Calculations on Rb3Ca2I2Cl5 (I4/mmm) with r2SCAN+rVV10 yield a rubidium 4p occupation number per atom of 6.0, an occupied Rb 4p band center relative to the valence band maximum of -9.59 eV, an iodine 5p occupation number per atom of 5.7, an occupied I 5p band center relative to the valence band maximum of -0.47 eV, a chlorine 3p occupation number per atom of 5.8 and an occupied Cl 3p band center relative to the valence band maximum of -2.21 eV.
Calculations on La2ScIn2 (C2/m) with r2SCAN meta-GGA yield a lanthanum 5d occupation number per atom of 2.0, a centroid of the occupied La 5d PDOS (EF = 0) of -1.12 eV, a lanthanum 4f occupation number per atom of 0.1, a centroid of the occupied La 4f PDOS (EF = 0) of -0.69 eV, a scandium 3d occupation number per atom of 1.6 and a centroid of the occupied Sc 3d PDOS (EF = 0) of -0.90 eV.
Calculations on Rb2Cu3RhF12 (R-3m) with r2SCAN+U yield a fluorine 2p occupation number per atom of 5.7 and an occupied F 2p band center relative to the valence band maximum of -3.62 eV.
Calculations on calciolangbeinite-C (K2Ca2(SO4)3) with r2SCAN meta-GGA yield a potassium 3p occupation number per atom of 6.0, an occupied K 3p band center relative to the valence band maximum of -11.18 eV, a sulfur 3p occupation number per atom of 1.2, an occupied S 3p band center relative to the valence band maximum of -5.89 eV, an oxygen 2p occupation number per atom of 5.0 and an occupied O 2p band center relative to the valence band maximum of -2.56 eV.
With r2SCAN meta-GGA, we obtain for Mn2SnS4 (Cmmm) a manganese 3d occupation number per atom of 5.3, an occupied Mn 3d band center relative to the valence band maximum of -2.69 eV, a tin 5s occupation number per atom of 1.2, an occupied Sn 5s band center relative to the valence band maximum of -8.49 eV, a tin 5p occupation number per atom of 2.0 and a sulfur 3p occupation number per atom of 4.9.
Calculations on H3O2 (C2/c) with r2SCAN+rVV10 yield a hydrogen 1s occupation number per atom of 0.3, an occupied H 1s band center relative to the valence band maximum of -7.26 eV, an oxygen 2p occupation number per atom of 4.7 and an occupied O 2p band center relative to the valence band maximum of -4.10 eV.
With r2SCAN+rVV10, we obtain for ZrTeS (P3m1) a zirconium 4d occupation number per atom of 2.7, a tellurium 5s occupation number per atom of 1.8, a centroid of the occupied Te 5s PDOS (EF = 0) of -11.17 eV, a tellurium 5p occupation number per atom of 4.3, a centroid of the occupied Te 5p PDOS (EF = 0) of -2.65 eV and a sulfur 3p occupation number per atom of 4.6.
Calculations on Co2PtSb6 (P-31m) with r2SCAN meta-GGA yield an antimony 5p occupation number per atom of 3.3 and a centroid of the occupied Sb 5p PDOS (EF = 0) of -3.10 eV.
Calculations on AgCuVO4 (I-4) with r2SCAN+U yield an oxygen 2p occupation number per atom of 4.9 and an occupied O 2p band center relative to the valence band maximum of -3.40 eV.
Calculations on Ti6AlP2 (P-62m) with r2SCAN meta-GGA yield a titanium 3d occupation number per atom of 3.0, a centroid of the occupied Ti 3d PDOS (EF = 0) of -1.47 eV, an aluminum 3p occupation number per atom of 2.6, a centroid of the occupied Al 3p PDOS (EF = 0) of -2.11 eV, a phosphorus 3p occupation number per atom of 3.9 and a centroid of the occupied P 3p PDOS (EF = 0) of -4.10 eV.
With r2SCAN meta-GGA, we obtain for Li4TaN3 (Ibca) a tantalum 5d occupation number per atom of 2.9, an occupied Ta 5d band center relative to the valence band maximum of -2.67 eV, a nitrogen 2p occupation number per atom of 4.5 and an occupied N 2p band center relative to the valence band maximum of -1.71 eV.
With r2SCAN+U+rVV10, we obtain for CsBiVCl6 (P312) a cesium 5p occupation number per atom of 6.0, an occupied Cs 5p band center relative to the valence band maximum of -8.08 eV, a bismuth 6s occupation number per atom of 2.0, an occupied Bi 6s band center relative to the valence band maximum of -10.47 eV, a bismuth 6p occupation number per atom of 1.8 and a vanadium 3d occupation number per atom of 3.6.
Calculations on NbMoB (Cmcm) with r2SCAN meta-GGA yield a niobium 4d occupation number per atom of 4.1, a centroid of the occupied Nb 4d PDOS (EF = 0) of -3.10 eV, a molybdenum 4d occupation number per atom of 5.1, a centroid of the occupied Mo 4d PDOS (EF = 0) of -2.60 eV, a boron 2p occupation number per atom of 2.5 and a centroid of the occupied B 2p PDOS (EF = 0) of -4.39 eV.
With r2SCAN+rVV10, we obtain for Sr2GeSbAs (P2_1/m) a germanium 4s occupation number per atom of 1.6, a centroid of the occupied Ge 4s PDOS (EF = 0) of -8.73 eV, a germanium 4p occupation number per atom of 2.9, an antimony 5s occupation number per atom of 1.7, a centroid of the occupied Sb 5s PDOS (EF = 0) of -9.20 eV and an antimony 5p occupation number per atom of 4.0.
Calculations on WMo (Cm) with r2SCAN meta-GGA yield a tungsten 5d occupation number per atom of 4.8, a centroid of the occupied W 5d PDOS (EF = 0) of -3.16 eV, a molybdenum 4d occupation number per atom of 5.2 and a centroid of the occupied Mo 4d PDOS (EF = 0) of -3.08 eV.
Calculations on Ca3Au9Zn2 (Immm) with r2SCAN meta-GGA yield a gold 5d occupation number per atom of 9.8, a centroid of the occupied Au 5d PDOS (EF = 0) of -4.58 eV, a zinc 3d occupation number per atom of 10 and a centroid of the occupied Zn 3d PDOS (EF = 0) of -7.68 eV.
With r2SCAN meta-GGA, we obtain for Ti3AgC (Pm-3m) a titanium 3d occupation number per atom of 2.8, a centroid of the occupied Ti 3d PDOS (EF = 0) of -1.90 eV, a silver 4d occupation number per atom of 9.7, a centroid of the occupied Ag 4d PDOS (EF = 0) of -5.04 eV, a carbon 2p occupation number per atom of 3.5 and a centroid of the occupied C 2p PDOS (EF = 0) of -3.59 eV.
With r2SCAN meta-GGA, we obtain for Fe3Ni6Al (P2_1/m) an iron 3d occupation number per atom of 6.6, a centroid of the occupied Fe 3d PDOS (EF = 0) of -3.21 eV, a nickel 3d occupation number per atom of 8.8, a centroid of the occupied Ni 3d PDOS (EF = 0) of -2.33 eV, an aluminum 3p occupation number per atom of 2.6 and a centroid of the occupied Al 3p PDOS (EF = 0) of -4.40 eV.
Calculations on Ag2InGa3 (R-3m) with r2SCAN meta-GGA yield a gallium 4s occupation number per atom of 1.3, a centroid of the occupied Ga 4s PDOS (EF = 0) of -5.60 eV, a gallium 4p occupation number per atom of 2.0 and a centroid of the occupied Ga 4p PDOS (EF = 0) of -4.09 eV.
With r2SCAN meta-GGA, we obtain for ScNiRuIn (Pmmm) a scandium 3d occupation number per atom of 1.8, a centroid of the occupied Sc 3d PDOS (EF = 0) of -2.48 eV, a nickel 3d occupation number per atom of 8.9, a centroid of the occupied Ni 3d PDOS (EF = 0) of -1.90 eV, a ruthenium 4d occupation number per atom of 7.6 and a centroid of the occupied Ru 4d PDOS (EF = 0) of -2.20 eV.
With r2SCAN meta-GGA, we obtain for Nb3Ga2 (P4/mbm) a niobium 4d occupation number per atom of 4.2, a centroid of the occupied Nb 4d PDOS (EF = 0) of -1.87 eV, a gallium 4s occupation number per atom of 1.0, a centroid of the occupied Ga 4s PDOS (EF = 0) of -7.12 eV, a gallium 4p occupation number per atom of 2.3 and a centroid of the occupied Ga 4p PDOS (EF = 0) of -2.81 eV.
With r2SCAN meta-GGA, we obtain for Dy2Re3Si5 (P4/mnc) a dysprosium 5d occupation number per atom of 2.3, a centroid of the occupied Dy 5d PDOS (EF = 0) of -3.08 eV, a rhenium 5d occupation number per atom of 6.3, a centroid of the occupied Re 5d PDOS (EF = 0) of -2.85 eV, a silicon 3p occupation number per atom of 2.7 and a centroid of the occupied Si 3p PDOS (EF = 0) of -4.13 eV.
Calculations on Ca2InGe (Amm2) with r2SCAN meta-GGA yield an indium 5s occupation number per atom of 1.4, a centroid of the occupied In 5s PDOS (EF = 0) of -5.37 eV, an indium 5p occupation number per atom of 2.8, a centroid of the occupied In 5p PDOS (EF = 0) of -1.77 eV, a germanium 4s occupation number per atom of 1.5 and a centroid of the occupied Ge 4s PDOS (EF = 0) of -7.94 eV.
Calculations on Zr3GaN (Cmcm) with r2SCAN meta-GGA yield a zirconium 4d occupation number per atom of 2.8, a centroid of the occupied Zr 4d PDOS (EF = 0) of -2.07 eV, a gallium 4s occupation number per atom of 1.2, a centroid of the occupied Ga 4s PDOS (EF = 0) of -6.59 eV, a gallium 4p occupation number per atom of 2.5 and a centroid of the occupied Ga 4p PDOS (EF = 0) of -2.04 eV.